Computed values

formula	symmetry	case	theory	remark	average electron effective mass [m₀]	lab value
trigonal Te	P3121	+2% biaxial strain in the (0001) plane, other dimensions held	WC	doubtful: the gap is so narrow that the bands may be inverted	0.06	unstrained Te (P3121): electron mass = 0.08 m_e (density-of-states)
Pb2P2S7	C2	+1% [001] uniaxial strain, lateral dimensions fixed	PBEsol	doubtful	1.11	-
GaAl2N3	P3m1	(10-10) biaxial strain, ε = +0.75%	PBEsol	-	0.24	-
TiSi4C5	P3m1	-	PBEsol	-	1.18	-
La3YO6	Pm	(001) biaxial strain, ε = -1.5%	SCAN	-	1.21	-
silica	Ima2	(100) biaxial strain, ε = +2.25%	PBEsol	-	0.61	SiO2 (amorphous): electron mass = 0.5 m_e (film, tunnelling effective mass, thermally grown thin oxide, Fowler-Nordheim tunnelling)
KO3Cl	Pnma	+4.5% shear deformation between [001] and [100]	r2SCAN	doubtful	3.61	-
ordered GaP0.25As0.75	Amm2	(001) biaxial strain, ε = +3%	r2SCAN+rVV10	-	0.06	GaP0.25As0.75 (alloy, F-43m): electron mass = 0.15 m_e (5.7e+18 carriers per cm³, 300 K, n-type, reflectivity and Faraday rotation)
ordered Hf0.5Zr0.5O2	Pc	-	RPBE	-	1.44	-
KSbS2	C2/c	+2.25% shear deformation between [001] and [010]	r2SCAN	-	0.49	-
hexagonal tungsten trioxide	P6/mmm	+3% [1-100] uniaxial strain, lateral dimensions fixed	RPBE	-	0.25	unstrained WO3 (P21/c): electron mass = 0.9 m_e (298 K, approximate value)
MgCd3Zn2S6	P3m1	+2% biaxial strain in the (0001) plane	PBE	-	0.16	-
MgTiO3	I4/mcm	-	PBE	doubtful	0.78	-
Ag2CdHgAs2S6	P1	-	PBEsol	-	0.50	-
ordered Cd0.2Zn0.8Se	I-4m2	(100) biaxial strain, ε = -3%	PBEsol	-	0.09	-
OII-hafnium oxide	-	-	rSCAN	-	0.89	-
Sr2AlBiO6	Fm-3m	-	PBEsol	doubtful: the gap is so narrow that the bands may be inverted	0.17	-
GaAl3As3Sb	R3m	-	LDA	doubtful: the gap is so narrow that the bands may be inverted	0.07	-
Rb2CdSe2O6	R-3m	-	PW91	-	0.62	-
double perovskite Sr2ZnMoO6	I4/m	-	r2SCAN	-	1.76	-
Ruddlesden-Popper Sr2SnO4	I4/mmm	-1% biaxial strain in the (001) plane	GLLB-SC	-	0.41	-
In3GaTe4	-	sheet	BLYP	-	0.16	-
Ba2TiSnO6	P4/mmm	uniaxially strained by +4.5% along [110]	LDA (VWN)	doubtful	0.41	-
Zr3Sn3N8	R3	-	BLYP	-	0.30	-